Simulation summary

Compound	Symmetry	Case	Theory	Remark	Substitution energy [eV]
hexagonal Hf6Zr2Mn	P-62m	Ta-for-Zr substitution, 1 in every 6 substituted	r2SCAN+SOC	doubtful: it includes the strain energy of another functional's geometry	0.22
A15 Mo3Ge	-	Zn-for-Mo substitution, 1 in every 24 substituted	PBEsol	-	1.59
monoclinic CdHg2S3	Cc	Br-for-S substitution (site 3 of 3), 1 in every 18 substituted	r2SCAN+D3(BJ)	-	0.05
tetragonal Ru2Al3	I4/mmm	Ag-for-Al substitution (next to 6 Al and 8 Ru), 1 in every 15 substituted	r2SCAN	-	3.13
tetragonal MgCdZn2O4	P-42m	Bi-for-Mg substitution, 1 in every 4 substituted	PBEsol+D3	-	4.46
NaAgIn2Te4	I-4	Zn substituting for Ag, 1 in 4	r2SCAN+rVV10+SOC	doubtful: it includes the strain energy of another functional's geometry	0.27
high-temperature Ru2Ge3	-	S-for-Ge substitution (5-fold site), 1 in every 24 substituted	r2SCAN+rVV10	doubtful: this method may have relaxed the cell to another structure than the given one	1.35
orthorhombic AgAlSSe	I2_12_12_1	Ge-for-Al substitution, 1 in every 8 substituted	LDA	doubtful: it includes the strain energy of another functional's geometry	2.59
monoclinic Mg2TaN3	C2/m	Sn-for-Ta substitution, 1 in every 6 substituted	optB86b-vdW	doubtful: it includes the strain energy of another functional's geometry	5.56
SrAgCu	I-4m2	Pd substituting for Cu, 1 in 10	PBEsol	-	-0.79
orthorhombic SrMgGe	Pnma	P-for-Ge substitution, 1 in every 8 substituted	PBEsol	-	-0.51
tetragonal SrCaRh2Ge2	P4mm	Ta-for-Ca substitution, 1 in every 4 substituted	HSE06	-	2.04
monoclinic Sn2Ge7Si3	Cm	Al-for-Sn substitution (next to 3 Ge and 1 Si), 1 in every 6 substituted	HSE06	-	-0.13
Zn2SiO4-V	Imma	Au-for-Si substitution, 1 in every 4 substituted	WC	doubtful: it includes the strain energy of another functional's geometry	10.76
tetragonal Ti3V3C5N	P4/mmm	P-for-C substitution (site 3 of 3), 1 in every 20 substituted	r2SCAN+D3(BJ)-ATM	doubtful: it includes the strain energy of another functional's geometry	1.69
orthorhombic HfTe5	Cmcm	Na-for-Hf substitution, 1 in every 6 substituted	SCAN+rVV10	doubtful: the cell isn't fully relaxed	2.50
trigonal Zr3W3Al2C4	P3m1	Ta-for-Zr substitution (site 2 of 3), 1 in every 12 substituted	SOGGA	doubtful: it includes the strain energy of another functional's geometry	0.18
Mo9PtNiCu	P4mm	Nb substituting for Mo (next to 8 Mo and 4 Ni), 1 in 36	SCAN+rVV10	doubtful: it includes the strain energy of another functional's geometry	-0.10
cubic Mg2NiCu	Fm-3m	Ir-for-Cu substitution, 1 in every 8 substituted	PBEsol	-	-0.49
RbSnSe2S	P-1	Cl substituting for Se (5-fold site), 1 in 12	HSE06	doubtful: it includes the strain energy of another functional's geometry	0.32
tetragonal RhCu3	I4/mmm	Li-for-Cu substitution (site 1 of 2), 1 in every 24 substituted	r2SCAN	-	-0.25
Cu3Au-type TiPt3	-	As-for-Pt substitution, 1 in every 24 substituted	r2SCAN+rVV10	-	2.68
orthorhombic ZrPdSi	Pnma	Zn-for-Pd substitution, 1 in every 8 substituted	LDA	doubtful: it includes the strain energy of another functional's geometry	1.46
cubic Y3AlO	Pm-3m	La-for-Y substitution, 1 in every 24 substituted	BEEF-vdW	-	0.20